DFT-PBEsol gives the (11-20) surface of Si2GeSn (P3m1) (4.0 Å film, hydrogen-capped) an electron affinity (EA) of 2.95 eV.
DFT-PBEsol gives a (100) film of ordered Zr0.5Ti0.5O2 (thickness ≈ 8 Å, Se substituted for the outermost O) an electron affinity (EA) of 4.55 eV.
r2SCAN+D3(BJ) gives a sheet of SnGeS4 (I41/a) (1 layer) an electron affinity (EA) of 4.33 eV.
In experiments on GaSb (F-43m), the electron affinity is 4.06 eV (approximate value). HSE06@PBE predicts that the (10-10) facet of wurtzite gallium antimonide (P6_3mc) (14.9 Å thick layer) has an electron affinity (EA) of 3.77 eV.
HSE03 predicts that the (010) facet of yttrium hafnate (C2/m) (9.4 Å thick layer) has an electron affinity (EA) of 1.86 eV.
HSE06@PBE predicts that the (010) facet of K2NaAlAs2 (Ibam) (22.7 Å thick layer) has an electron affinity (EA) of 1.06 eV.
DFT-PBEsol gives the (010) surface of SnGe (Imm2) (6.6 Å film, hydrogen-capped) an electron affinity (EA) of 3.64 eV.
In the lab, SiC (4H, P63mc) shows an electron affinity of 3.6 eV. hybrid DFT (HSE06) gives a sheet of silicon carbide (P-6m2) (2-layer) (remark: doubtful) an electron affinity (EA) of 2.90 eV.
In experiments on SiO2 (phase not stated), the electron affinity is 0.9 eV. DFT-PBE predicts that the (001) facet of α-cristobalite silica (P4_12_12) (8.8 Å thick layer) has an electron affinity (EA) of 4.57 eV.
PBE+D3(BJ) gives a sheet of SnGeSe4 (C2/m) (1 layer) an electron affinity (EA) of 5.48 eV.
DFT-PBEsol predicts that the (001) surface of γ-SnF2 (P41212) (10.3 Å film) has an electron affinity (EA) of 2.63 eV.
DFT (LDA) gives the (100) facet of dicesium trisulfide (Cmc2_1) (7.6 Å thick layer) an electron affinity (EA) of 2.71 eV.
DFT-PBEsol predicts that a sheet of Hf4S4TeSe3 has an electron affinity (EA) of 5.01 eV.
In the lab, ZrO2 (phase not stated) shows an electron affinity of 2.07 eV. DFT-PBE gives the (010) facet of monoclinic zirconia (10.4 Å thick layer) an electron affinity (EA) of 1.61 eV.
HSE06@PBE predicts that a (110) film of ZrSnS4 (~8 Å thick ({100} of the parent cubic lattice)) has an electron affinity (EA) of 4.91 eV.
r2SCAN+D4 gives a sheet of H4MgCdO4 (C2/m) (1 layer) an electron affinity (EA) of 1.19 eV.
HSE06@PBE predicts that a (0001) film of Si3N4 (about 7 Å thick) has an electron affinity (EA) of 3.34 eV.
DFT-PBEsol gives the (0001) facet of lonsdaleite germanium (H-passivated thin film, t = 13.2 Å) an electron affinity (EA) of 4.19 eV.
DFT (LDA) predicts that a sheet of CdCl2-type nickel chloride (4-layer) has an electron affinity (EA) of 5.93 eV.
HSE06@PBE gives a sheet of thallium fluoride-I (2-layer) an electron affinity (EA) of 2.32 eV.
DFT (LDA) predicts that a sheet of Sb2STe2 (R3m) (1 layer) (remark: doubtful) has an electron affinity (EA) of 5.14 eV.
PBE+D3(BJ) gives a sheet of InGaSe2 (Pmn21) (1 layer) an electron affinity (EA) of 4.21 eV.
DFT-PBE gives a sheet of lead sulfide an electron affinity (EA) of 2.84 eV.
DFT (r2SCAN) predicts that the (111) facet of diamond cubic silicon (H-passivated thin film, t = 18.9 Å) has an electron affinity (EA) of 3.81 eV.